DFT results

With optB86b-vdW, we obtain for AgTl4AlSe8 in P-42m a formation energy of -0.24 eV per atom.
Calculations on LuMoO4Cl in P-1 (+1% (001) biaxial strain) with DFT (PBEsol) yield an energy relative to the unstrained cell of 1.466 meV/atom and a mean in-plane stress, positive in tension of 1.414 GPa.
With HSE06 hybrid DFT, we obtain for HfRh4Zn2Ga in P4/mmm a lowest optical phonon at the zone centre (negative if imaginary) of 117.1 cm⁻¹.
With DFT (PBEsol), we obtain for anti-CdI2-type dititanium oxide (-1% uniaxial strain parallel to [1-100]) (remark: without LO-TO splitting) a highest zone-center phonon frequency of 508 cm⁻¹.
Calculations on CoNi3Si8 in Pm-3m (-1.5% uniaxial strain parallel to [110]) with DFT-LDA yield a theoretical band gap of 0.00 eV.
With DFT-LDA, we obtain for BSeF in P3m1 a theoretical smallest direct gap of 3.950 eV.
Calculations on Cs2TiI2Br4 in I4/mmm with DFT-LDA yield a volume of 32.9 Å³ per atom.
Calculations on YAgSe2 in P-421m with optB88-vdW yield a formation energy of -1.34 eV per atom.
With HISS, we obtain for HfNb2Au in P4/mmm a density of states within about 0.2 eV of the Fermi level of 0.665 states/eV per atom.
With HSE06 hybrid DFT, we obtain for CoCuAl2 in Cmme a theoretical band gap of 0.00 eV.
With optPBE-vdW, we obtain for Al2Tl2SSe3 in P3m1 (remark: without LO-TO splitting) a highest zone-center phonon frequency of 372 cm⁻¹.
With DFT-LDA, we obtain for rutile MgF2 in P42/mnm (+3% shear strain between [001] and [110]) an energy relative to the unstrained cell of 1.648 meV/atom and a shear stress of 1.636 GPa.